1. Au, (111) film, thickness ≈ 12 Å, Ag substituted for the outermost Au: DFT (PBEsol) (remark: doubtful) density of states within about 0.2 eV of the Fermi energy 0.288 states/eV per atom
2. IrCoGeSi(100) surface (P21, #4), 18.8 Å thin film: DFT (r2SCAN) calculated electronic band gap 0.00 eV
3. EuAl2Si2(11-20) surface (P-3m1, #164), 6.3 Å thin film: PET-OMat-S (machine-learned potential) γ_surf 0.89 J m⁻²
4. Sc3AlIn2N6 (P31m), neutral N interstitial, 36-atom cell: DFT (r2SCAN) cell spin magnetic moment 1 μB, highest spin moment of any atom 0.221 μB
5. B2 RuAl(110) surface, 12.5 Å thin film: revPBE (remark: doubtful: it includes the strain energy of another functional's geometry) γ_surf 2.07 J m⁻²
6. ScAlN2 (Pmn21, #31), V_Sc^0, cell size N_atoms = 32: DFT (r2SCAN) cell spin magnetic moment 3 μB, highest spin moment of any atom 0.542 μB
7. Ni3Cu3Sn2 (P-6m2, #187), Ag_Cu, doped with 16.7% silver: DFT (r2SCAN) density of states within about 0.4 eV of the Fermi energy 0.507 states/eV per atom
8. Ba2PbHfO6 (Fm-3m, #225): optB88-vdW average volume per atom 15.6 Å3/atom
9. InAl4P3As2 (Cm), neutral P vacancy (next to 3 Al and 1 In), 30-atom cell: revPBE (remark: doubtful) cell spin magnetic moment 0.333 μB, highest spin moment of any atom 0.028 μB
10. GeSc2Se2Te2 (Imm2), (100) surface, 8.4 Å film: optB88-vdW electron affinity χ 4.03 eV
11. B4N3P (P3m1), (11-20) surface, 4.0 Å film: DFT (PBEsol) electron affinity χ 4.95 eV
12. Pb2TiSnO6 (Amm2, #38), V_O^0 (site 2 of 5), 30-atom simulation cell, with respect to the elemental phases: MS2 (remark: doubtful: it includes the strain energy of another functional's geometry) defect formation energy 3.54 eV
13. Sb2Te3(100) surface (Immm, #71), 6.5 Å thin film: DFT (PBE) (remark: doubtful) density of states within about 0.2 eV of the Fermi energy 0.425 states/eV per atom
14. Pb5SeTe4 (I4/mmm), (110) surface, 9.6 Å film: DFT (PBEsol) γ_surf 0.22 J m⁻²
15. B2 CeTe(110) surface, 10.6 Å thin film: DFT (LDA) density of states within about 0.2 eV of the Fermi energy 4.261 states/eV per atom, spin polarization near EF 78.60 %, highest spin moment of any atom 1.128 μB
16. Y2C2IBr (Cm, #8), sheet, layer count 1: PBE+D3(BJ) density of states within about 0.2 eV of the Fermi energy 0.282 states/eV per atom
17. CdZnS2(11-20) surface (P3m1, #156), 7.9 Å thin film: RPBE (remark: doubtful: it includes the strain energy of another functional's geometry) γ_surf 0.24 J m⁻²
18. MgTaReZn (F-43m, #216): DFT (PBEsol) density of states within about 0.4 eV of the Fermi energy 0.555 states/eV per atom
19. wurtzite InSb: PBEsol+D3(BJ) calculated electronic gap between occupied and empty levels 0.000 eV
20. Li3Ag5 (P3m1, #156): WC density of states within about 0.4 eV of the Fermi energy 0.322 states/eV per atom
21. K3As (P63/mmc, #194), Ca_K (11-fold site), doped with 5.56% calcium: optB86b-vdW (remark: doubtful: the moment doesn't fit the electron count, so bands are partly filled on this k-mesh) cell spin magnetic moment 0.747 μB, highest spin moment of any atom 0.014 μB
22. CrOCl, sheet: DFT (PBEsol) electron affinity χ 4.88 eV
23. BN (P-6m2), sheet, 3 layers: optB88-vdW electron affinity χ 1.68 eV [measured: BN (cubic, F-43m): electron affinity -0.3 eV]
24. CoCuAl3 (P3m1), (11-20) surface, 4.0 Å film: SevenNet-l3i5 (machine-learned potential) γ_surf 1.55 J m⁻²